DFT results

We ran r2SCAN+D3(BJ) on triclinic C14H14N4O6 (space group P-1) (at 6 GPa) and found that its longest H–neighbour distance in the first coordination sphere is 1.089 Å and its volumetric strain is -15.93 %.
When triclinic zinc tin mercury sulfide (Zn3SnHg2S6) (space group P1) (uniaxial strain ε = -2.4% along [100]) is calculated with DFT-r2SCAN, the strain energy is 1.982 meV/atom and the tension-positive uniaxial stress is -1.067 GPa.
We ran DFT-PBEsol on tetragonal manganese platinum nickel nitride (MnPtNi2N) (space group P4/mmm) (collinear up-up-down state) and found that its calculated bandgap is 0.00 eV.
We ran DFT-PBEsol on ZrNbMn2 (space group I41/amd) (spins ferromagnetic) and found that its formation energy per atom is -0.11 eV atom⁻¹.
We ran MACE-MPA-0 (machine-learned potential) on tetragonal CrNb4 intermetallic (space group I4/m) (remark: without LO-TO splitting) and found that its highest phonon wavenumber at q = 0 (without LO–TO splitting) is 220 cm⁻¹.
We ran PET-MAD-S 1.6 (machine-learned potential) on orthorhombic SrH2F4 (space group Fddd) and found that its lowest zone-center optical phonon frequency (negative if imaginary) is 53.66 cm⁻¹.
We ran rev-vdW-DF2 on Ta2MnS2Se4 (space group P3m1) (no spin) and found that its unit cell dimension a is 3.347 Å, its cell length c is 18.96 Å, its density ρ is 7.194 g/cc and its mean nearest-neighbour (NN) spacing is 2.502 Å.
When hexagonal Y3Co2Zn4 intermetallic (space group P-6) is calculated with DFT-HSE06, the mean atomic volume is 18.5 Å³ per atom.
When B2S2O9 (space group C2) (+1.5% biaxial strain in the (001) plane, other dimensions held) is calculated with r2SCANh, the calculated bandgap is 8.82 eV.
When MgNi2O3 (space group C2/m) is calculated with DFT-r2SCAN, the mean atomic volume is 9.2 Å³ per atom.
When rhombohedral Zr2AuIn3 intermetallic (space group R-3m) (with the lattice vectors of Zr2AuAl3) is calculated with DFT-PBEsol, the electronic DOS in a window of about ±0.2 eV centered on the Fermi energy is 0.389 states/eV per atom.
We ran DFT-r2SCAN on cubic iron arsenide (Fe3As) (space group Pm-3n) and found that its mean atomic volume is 12.4 Å³ per atom.